DFT results

MnGeO₃ ilmenite, tin replacing germanium, substituted fraction x = 1/8 by r2SCAN meta-GGA => energy of substitution 0.40 eV
Cu, substitutional lithium, substituted fraction x = 1/27 by PET-MAD-S 1.6 (machine-learned potential) => energy of substitution -0.17 eV
Ta2NbC3 (space group C2/m), W substituting for Nb, 1 in 5 by rSCAN (remark: doubtful: it includes the strain energy of another functional's geometry) => energy of substitution 1.66 eV
Ta₃Ge₅Si (space group No. 5), niobium replacing tantalum (next to 7 Ge and 3 Si), substituted fraction x = 1/9 by DFT (PBEsol) => energy of substitution -0.37 eV
In₂NAs (space group No. 160), carbon replacing nitrogen, -2% biaxial strain in the (0001) plane (indexed on the ordered cell), 1 in 7 by MACE-MPA-0 (machine-learned potential) => energy of substitution 1.34 eV
B3 BeSe, arsenic replacing selenium, substituted fraction x = 1/27 by DFT (PBEsol) => energy of substitution 2.54 eV
InAl3O6 (space group R3), Pb substituting for Al (site 3 of 3), 1 in 12 by LAK (remark: doubtful: it includes the strain energy of another functional's geometry) => energy of substitution 8.40 eV
indium gallium nitride InGaN₂ (space group No. 8), phosphorus replacing nitrogen (site 6 of 6), substituted fraction x = 1/18 by RPBE (remark: doubtful: it includes the strain energy of another functional's geometry) => energy of substitution 1.10 eV